Compound, Space group, Case, Theory, Remark, Result
AlB2-type tantalum diboride, -, -, WC, -, N(E) within ~0.2 eV of EF 0.336 states/eV per atom; mean Fermi speed 8.729 10⁵ m/s
V3Te2, I4/mmm, -, rVV10, -, N(E) within ~0.2 eV of EF 0.803 states/eV per atom; G_VRH 25.92 GPa; E_Hill 67.77 GPa; C11 155.4 GPa; C12 68.34 GPa; C13 19.28 GPa
Sc₃Rh₂Ag(110) surface, P4/mmm, 4.5 Å thick layer, BEEF-vdW, doubtful, N(E) within ~0.2 eV of EF 0.785 states/eV per atom
CoNiCuAl₃, P4mm, -, r²SCAN, -, N(E) within ~0.2 eV of EF 0.282 states/eV per atom; degree of spin polarisation around EF 16.42 %; largest atomic spin magnetic moment 0.661 μB
Ca₃Co₄Ga₂(010) surface, C2/m, 8.2 Å thick layer, r²SCAN, -, N(E) within ~0.2 eV of EF 0.555 states/eV per atom; degree of spin polarisation around EF -12.22 %; largest atomic spin magnetic moment 1.559 μB
Z phase (TaCrN), -, "(100)-oriented surface, 12.0 Å thick layer", r²SCAN, -, N(E) within ~0.2 eV of EF 0.455 states/eV per atom
TaW2Mo, F-43m, "(110) surface, 6.7 Å film", HLE17, -, N(E) within ~0.2 eV of EF 1.070 states/eV per atom
VSiSb(100) surface, P4/nmm, 7.0 Å thick layer, MVS, -, N(E) within ~0.2 eV of EF 0.380 states/eV per atom; degree of spin polarisation around EF -47.95 %; largest atomic spin magnetic moment 1.670 μB
Au₈Al(101) surface, I4/mmm, 14.4 Å thick layer, BEEF-vdW, -, N(E) within ~0.2 eV of EF 0.350 states/eV per atom
Ba₂CuO₃, Immm, -, GGA-PBEsol, -, N(E) within ~0.2 eV of EF 0.115 states/eV per atom
Ir₂Si(100) surface, Pnma, 10.5 Å thick layer, HSEsol, -, N(E) within ~0.2 eV of EF 0.406 states/eV per atom
Hf₂TiSe₄Te₂, C2/m, "two-dimensional crystal, 2 ML", r2SCAN+D3(BJ), -, N(E) within ~0.2 eV of EF 0.229 states/eV per atom